DFT results

At the r2SCAN+rVV10 level, the reaction ZrCl4 → ZrCl3* + Cl* (dissociative adsorption) on bare β-Si3N4(0001) (1.50 nm² cell) (remark: other bonds change too; charges from the smooth valence density) shows a Bader partial charge q of the Si reaction center in the transition state of 2.84 e, a Bader partial charge q of the N reaction center in the transition state of -2.11 e, a Bader partial charge q of the Zr reaction center in the transition state of 2.44 e and a Bader partial charge q of the Cl reaction center in the transition state of -0.63 e.
According to r2SCAN+rVV10, the etch step (*O)3SiF + HF(g) + H2O(g) → (*O)2SiF2 + *OH + H2O(g) (HF breaking the Si-O back bond, with H2O as the proton's relay; biaxially strained by +2%) on (101)-oriented α-cristobalite SiO2 with 4.9 single surface silanol groups per square nanometer (1.70 nm² cell) (remark: charges from the smooth valence density) has a QTAIM charge of the reacting Si atom in the transition state of 3.28 e and a QTAIM charge of the reacting F atom in the transition state of -0.84 e.